Computed values

With r²SCAN, we obtain for Si8C5Ge3 (Pm, #6) (at 20 GPa) a longest distance from Si to its first shell of neighbours of 1.908 Å and a change in volume of -11.04 %. Calculations on Si2N2O (Cmc21) (+1% uniaxial strain along [100]) with PBE yield a longest distance from Si to its first shell of neighbours of 1.743 Å and a mean transverse strain of -0.227 %. Calculations on SiGe5N8 (Pm, #6) (-3% biaxial strain in the (001) plane) with r²SCAN yield a longest distance from Si to its first shell of neighbours of 1.744 Å and a strain normal to the (001) plane of 2.343 %. Calculations on SnSi2O6 (C2, #5) (+2.4% biaxial strain in the (010) plane) with PBE yield a longest distance from Si to its first shell of neighbours of 1.651 Å and a strain normal to the (010) plane of -0.559 %. Calculations on Ta3TiSi8 (C222, #21) (+1.2% uniaxial strain along [010]) with r²SCAN yield a longest distance from Si to its first shell of neighbours of 3.241 Å and a mean transverse strain of -0.403 %. Calculations on NbTi2Si6 (C222, #21) (+0.75% uniaxial strain along [010]) with PBE yield a longest distance from Si to its first shell of neighbours of 3.305 Å and a mean transverse strain of -0.089 %. Calculations on Fe2SiO4 (Fmm2, #42) with LDA yield a longest distance from Si to its first shell of neighbours of 1.640 Å. Calculations on SiGe (Ama2, #40) (+1% uniaxial strain along [010]) with PBEsol yield a longest distance from Si to its first shell of neighbours of 2.430 Å and a mean transverse strain of -0.277 %. Calculations on GeSi2N4 (Pm, #6) (+3% uniaxial strain along [010]) with PBEsol yield a longest distance from Si to its first shell of neighbours of 1.788 Å and a mean transverse strain of -0.592 %. With PBE, we obtain for Ta2NbSi6 (C222, #21) (+0.8% biaxial strain in the (100) plane) a longest distance from Si to its first shell of neighbours of 2.878 Å and a strain normal to the (100) plane of -0.325 %. Calculations on TiSi2O6 (C222, #21) (-1% uniaxial strain along [100]) with PBEsol yield a longest distance from Si to its first shell of neighbours of 1.626 Å and a mean transverse strain of 0.341 %. Calculations on SnSi3 (Pmma) (+1.5% uniaxial strain along [010]) with PBE yield a longest distance from Si to its first shell of neighbours of 2.585 Å and a mean transverse strain of -0.398 %. Calculations on Tl6SiGeF14 (Cmmm, #65) (at 4.5 GPa) with r²SCAN yield a longest distance from Si to its first shell of neighbours of 1.691 Å and a change in volume of -8.795 %. With r²SCAN, we obtain for W3GeSi5 (Fmm2, #42) (-2% uniaxial strain along [001]) a longest distance from Si to its first shell of neighbours of 2.662 Å and a mean transverse strain of 0.356 %. With PBEsol, we obtain for TaWCSi (C2/m) (-1.2% biaxial strain in the (001) plane) a longest distance from Si to its first shell of neighbours of 2.625 Å and a strain normal to the (001) plane of 0.767 %. Calculations on SrTiSi2 (Pmc21, #26) (at 8 GPa) with PBEsol yield a longest distance from Si to its first shell of neighbours of 2.634 Å and a change in volume of -12.54 %. Calculations on SnSiSe4 (C2, #5) (+1% biaxial strain in the (001) plane) with PBEsol yield a longest distance from Si to its first shell of neighbours of 2.301 Å and a strain normal to the (001) plane of -0.617 %. Calculations on GeSi5N8 (Pm) (-4.5% biaxial strain in the (001) plane) with PBE yield a longest distance from Si to its first shell of neighbours of 1.759 Å and a strain normal to the (001) plane of 3.186 %. Calculations on WTi3Si4 (Pmm2, #25) with PBEsol yield a longest distance from Si to its first shell of neighbours of 2.972 Å. With PBEsol, we obtain for SnSi5Ge6 (C2, #5) (-1% biaxial strain in the (010) plane) a longest distance from Si to its first shell of neighbours of 2.425 Å and a strain normal to the (010) plane of 0.782 %. With PBEsol, we obtain for La2AuGe3Si3 (Amm2, #38) a longest distance from Si to its first shell of neighbours of 2.435 Å. With PBEsol, we obtain for Sc3Co2Si3 (Cmcm, #63) (at 2.5 GPa) a longest distance from Si to its first shell of neighbours of 2.993 Å and a change in volume of -1.739 %. With PBEsol, we obtain for GeSiP2 (Cm, #8) (+4.5% biaxial strain in the (010) plane) a longest distance from Si to its first shell of neighbours of 2.465 Å and a strain normal to the (010) plane of -1.218 %. With PBEsol, we obtain for Pt3NiGe2Si2 (Pm, #6) (+1.2% uniaxial strain along [001]) a longest distance from Si to its first shell of neighbours of 2.831 Å and a mean transverse strain of -0.398 %.